Simulation summary

r²SCAN+rVV10 run on NaSr2IO6 (P2_1/c) finished: formation energy = -2.09 eV per atom
r2SCAN run on delafossite YCuO2 (R-3m) finished: formation energy = -2.59 eV per atom
r2SCAN run on HfW2O8 (hafnium tungstate) (C2/c) finished: formation energy = -2.69 eV per atom
r2SCAN run on AgCuZnSiTeS3 (P1) finished: formation energy = -0.51 eV per atom
r²SCAN+rVV10 run on NbP (I41md) finished: formation energy = -1.13 eV per atom
r2SCAN run on Mg2RhGe (P6_3/mmc) finished: formation energy = -0.52 eV per atom
r²SCAN+U run on TmMn2O5 (Pbam) finished: formation energy = -2.71 eV per atom
r2SCAN run on Sc4Se2S3 (C2/m) finished: formation energy = -2.10 eV per atom
r²SCAN+rVV10 run on Mg3Hg12VSe16 (R3m) finished: formation energy = -0.47 eV per atom
r2SCAN run on Rh3Ir (Pm-3m) finished: formation energy = -0.01 eV per atom
r2SCAN run on LuRuB2 (Pnma) finished: formation energy = -0.71 eV per atom
rev-vdW-DF2 run on HgGa2S2 (R-3m) finished: formation energy = -0.52 eV per atom
r2SCAN run on CoAlSi (F-43m) finished: formation energy = -0.33 eV per atom
r2SCAN run on half-Heusler TiPdSn (F-43m) finished: formation energy = -0.64 eV per atom
r2SCAN run on α-NaFeO2-type SrHfN2 (R-3m) finished: formation energy = -1.60 eV per atom
r2SCAN run on ScZr2Ni (Cmcm) finished: formation energy = -0.22 eV per atom
r2SCAN run on CaBi2O4 (C2/c) finished: formation energy = -1.88 eV per atom
r2SCAN run on Ho2HgO4 (C2/m) finished: formation energy = -2.94 eV per atom
r2SCAN run on Li2In2SiSe6 (Cc) finished: formation energy = -0.91 eV per atom
r2SCAN run on CaCuVO4 (Cmcm) finished: formation energy = -2.44 eV per atom
r2SCAN run on MnCo2Al4 (R-3m) finished: formation energy = -0.41 eV per atom
r²SCAN+rVV10 run on spinel cadmium indate (Fd-3m) finished: formation energy = -1.75 eV per atom
r²SCAN+rVV10 run on As4S5 (P21/m) finished: formation energy = -0.16 eV per atom
r2SCAN run on ZnHfO3 (R3c) finished: formation energy = -2.87 eV per atom
r2SCAN run on Pb5Zr4TiO15 (PZT 80/20) (Cm) finished: formation energy = -2.67 eV per atom
HSEsol run on Cs2HgIBr3 (P2_1/m) finished: formation energy = -1.35 eV per atom
r2SCAN run on Rh2Pt5 (C2/m) finished: formation energy = -0.02 eV per atom
r²SCAN+D4 run on CdSiAsP (I212121) finished: formation energy = -0.24 eV per atom
r2SCAN run on YGe2 (Cmcm) finished: formation energy = -0.66 eV per atom
r2SCAN run on HfZrC2 (P4/nmm) finished: formation energy = -1.04 eV per atom
r2SCAN run on Ba2Mg17 (R-3m) finished: formation energy = -0.07 eV per atom
r²SCAN+rVV10 run on TaSbO4 (Pbcn) finished: formation energy = -2.33 eV per atom